crystal, symmetry, functional, conduction-band effective mass [m_e]
TiInF4, C2/c, r2SCAN+U, 15.00
TiCu3CsS4, P21/m, r2SCAN meta-GGA, 4.10
Pd3CaBa2O6, Fmmm, r2SCAN meta-GGA, 3.10
MgHfNi2Bi2, I-42d, r2SCAN meta-GGA, 0.64
YbLiFr2Br6, Fm-3m, r2SCAN+rVV10, 19.00
LaCrPoO6, P-31c, r2SCAN meta-GGA, 4.00
Sr5Si2N6, C2/c, r2SCAN meta-GGA, 0.45
VTlO2F2, P21/m, r2SCAN meta-GGA, 2.30
C8H7ClN2, C2/c, r2SCAN+rVV10, 5.60
CdS2O3·2H2O, P21/c, r2SCAN+rVV10, 0.48
SnCdRb2Cl6, R-3, r2SCAN+rVV10, 0.41
Ni3GeS4, C2, r2SCAN meta-GGA, 2.50
ThK2I4Br2, C2/m, r2SCAN+rVV10, 12.00
ZnPbCs2Br6, Fm-3m, r2SCAN+rVV10, 0.28
Mg5Ca3Si8O24, P1, r2SCAN meta-GGA, 0.50
C8H8Br2F2, P21/c, r2SCAN+rVV10, 2.70